[optB88-vdW//rev-vdW-DF2] bond scission in MoO(HCl)(NH)Cl2* to give MoO(NH)Cl2* and HCl* on a β-Mo2N(001) slab terminated by Mo and N atoms (remark: the same calculation in rev-vdW-DF2 missed its lab check; only an estimate, as no saddle converged): E_TS − E_IS, with the adsorbed reactant as initial state = 0.21 eV
[r2SCAN+rVV10//rev-vdW-DF2] dissociation of adsorbed NH into adsorbed H and N on Al-terminated Al3Ta(110) (remark: the same calculation in rev-vdW-DF2 missed its lab check): E_TS − E_IS, with the adsorbed reactant as initial state = 1.82 eV
[r2SCAN+rVV10//rev-vdW-DF2] loss of one F atom from adsorbed Al(C2H5)F to the Al/Co-terminated CoAl(110) surface, leaving Al(C2H5)* and F* (remark: the same calculation in rev-vdW-DF2 missed its lab check; the slab's lower magnetic state isn't used): E_TS − E_IS, with the adsorbed reactant as initial state = 0.54 eV
[RPBE//rev-vdW-DF2] the reaction MoH(cyclo[CCHCHCHCH])(CO)3* → MoH(CO)3* + cyclo[CCHCHCHCH]* on Mo(110) (remark: the barrier may be far too high, as the path may not begin at the reactant's lowest pose): E_TS − E_IS, with the adsorbed reactant as initial state = 0.62 eV
[optB88-vdW//rev-vdW-DF2] reaction Ru(hfac)* → Ru(CF3C(O)CC(CF3)O)* + H* on Ru(0001), hfac: hexafluoroacetylacetonate (remark: the same calculation in rev-vdW-DF2 missed its lab check): E_TS − E_IS, with the adsorbed reactant as initial state = 0.48 eV
[RPBE//rev-vdW-DF2] H loss from cyclo[CH(SiH)CHCHCHCH]* to the surface, giving cyclo[CH(Si)CHCHCHCH]* + H*, on Co/Si-terminated CoSi(100) (remark: the top lies below the separated reactants or products): E_TS − E_IS, with the adsorbed reactant as initial state = 0.19 eV
[RPBE//rev-vdW-DF2] reaction Mo((CH3)3CN)2* → Mo((CH3)3CN)* + (CH3)3CN* on Si-terminated Mo3Si(110): E_TS − E_IS, with the adsorbed reactant as initial state = 1.51 eV
[rev-vdW-DF2] *CH2NH2 → *CH2NH + *H on Al3Ti(110) (Al-terminated) (remark: this method missed its lab check): E_TS − E_IS, with the adsorbed reactant as initial state = 1.01 eV